First-principles data

Q: What does rev-vdW-DF2//r2SCAN+rVV10 give for bis(cyclopentadienyl)cobalt adsorbed on TiN(111) covered by a complete O layer continuing the N sublattice, with H on one third of the O atoms (0.93 nm² periodic slab model) (remark: not checked against measurements)?
A: The ΔE_ads for the molecularly adsorbed state (negative = stable) is -0.91 eV.

Task: estimate the rev-vdW-DF2//r2SCAN+rVV10 result for MoO2Cl2 adsorbed on a full inhibitor layer of 1-hexyne (bound by BuCCH → C6H9* + ½ H2; 5.9 per nm²), less one molecule per cell, on Mo(110) (clean surface) (1.54 nm² periodic slab model) (remark: not checked against measurements; it binds more strongly between the inhibitors).
Answer: ΔE_ads for the molecularly adsorbed state (negative = stable) -0.50 eV

Task: estimate the rev-vdW-DF2//r2SCAN+rVV10 result for bis(ethylcyclopentadienyl)ruthenium adsorbed on a full inhibitor layer of butyl(dimethylamino)dimethylsilane (bound by SiMe2(nBu)(NMe2) + H* → SiC6H15* + C2H7N; 2.1 per nm²), less one molecule per cell, on a-SiO2 (4.1 OH/nm²) (1.45 nm² periodic slab model) (remark: not checked against measurements; one patch of a glass that a learned potential made; the slab has a lower form).
Answer: ΔE_ads for the molecularly adsorbed state (negative = stable) -1.00 eV

Q: What does rev-vdW-DF2//r2SCAN+rVV10 give for butanal adsorbed on a-Si3N4 with an areal density of 4.3 per nm² for NH2 and 4.3 per nm² for NH (1.16 nm² periodic slab model) (remark: not checked against measurements; one patch of a glass that a learned potential made; the slab has a lower form)?
A: The ΔE_ads for the molecularly adsorbed state (negative = stable) is -0.63 eV.

Q: What does r2SCAN+rVV10 give for tetrakis(ethylmethylamido)hafnium adsorbed on a full inhibitor layer of aniline (bound by aniline + OH* → C6H6N* + H2O; 4.2 per nm²), less one molecule per cell, on a-HfO2 (6.7 OH/nm²) (1.19 nm² periodic slab model) (remark: not checked against measurements; crowded by its periodic images; one patch of a glass that a learned potential made)?
A: The ΔE_ads for the molecularly adsorbed state (negative = stable) is -0.98 eV.

Q: What does r2SCAN+rVV10 give for MoO2Cl2 adsorbed on a full inhibitor layer of trimethoxy(propyl)silane (bound by Si(nPr)(OMe)3 → SiC5H13O2* + CH2O* + ½ H2; 2.0 per nm²) on W(110) (clean surface) (1.48 nm² periodic slab model) (remark: not checked against measurements; the adsorbed precursor is ionized, so this holds only at about one per cell; the reference layer relaxed to a lower form)?
A: The ΔE_ads for the molecularly adsorbed state (negative = stable) is -1.24 eV.

Task: estimate the optB88-vdW//r2SCAN+rVV10 result for (cyclopentadienyl)tris(dimethylamido)hafnium adsorbed on a full inhibitor layer of isopropanol (bound by iPrOH → C3H7O* + ½ H2; 3.8 per nm²), less one molecule per cell, on Ru(0001) (clean surface) (1.57 nm² periodic slab model) (remark: not checked against measurements).
Answer: ΔE_ads for the molecularly adsorbed state (negative = stable) -1.19 eV

Q: What does optB88-vdW//r2SCAN+rVV10 give for tricarbonyl(trimethylenemethane)ruthenium adsorbed on a full inhibitor layer of 1,3-dimethylimidazol-2-ylidene (bound by IMe → C5H7N2* + ½ H2; 3.4 per nm²) on Cu(111) (clean surface) (1.48 nm² periodic slab model) (remark: not checked against measurements)?
A: The ΔE_ads for the molecularly adsorbed state (negative = stable) is -0.61 eV.